Computed values

At the HSE06 level, H$_{i}$-H$_{i}$ in m-hafnium(IV) oxide shows a total magnetic moment in charge state +2 of 0 μB, a total magnetic moment in charge state 0 of 0 μB and a total magnetic moment in charge state -2 of 0 μB.
According to HSE06, F$_{i}$-La$_{Ca}$ in alpha-calcium difluoride (remark: the host may rearrange around La_Ca–F_i(-1)) has a total magnetic moment in charge state -1 of 1 μB.
At the HSE06 level, C$_{N}$-C$_{N}$ in wurtzite aluminium nitride [P6$_{3}$mc] (remark: another spin is within 0.1 eV) shows a total magnetic moment in charge state +2 of 0 μB.
According to HSE06, the Li$_{i}$ defect in quartz (silicon(IV) oxide) [P3$_{2}$21] (remark: the host may rearrange around Li_i(-1)) has a total magnetic moment in charge state -1 of 0 μB.